We ran r2SCAN on Sc2Fe5AlB2 [No. 127] and found that its average volume per atom is 11.9 A^3/atom.

We ran r2SCAN on BaIn2Ga [No. 38] and found that its reflectance at 450 nm is 66 %, its reflectance at 550 nm is 65 %, its reflectance at 633 nm is 62 % and its reflectance at 650 nm is 61 %.

We ran r2SCAN+rVV10 shifted to the HSE06 gap on K5LiAs2 [No. 194] and found that its long-wavelength index of refraction is 2.45, its high-frequency dielectric constant ε_∞ is 5.98, its refractive index at a wavelength of 589 nm is 2.85, its static electronic birefringence is 0.148, its birefringence at 589 nm is 0.383 and its optical absorption edge at 1 μm⁻¹ (direct transitions only) is 1.19 eV.

When CeCuGeH [No. 164] is calculated with r2SCAN, the average volume per atom is 15.8 A^3/atom.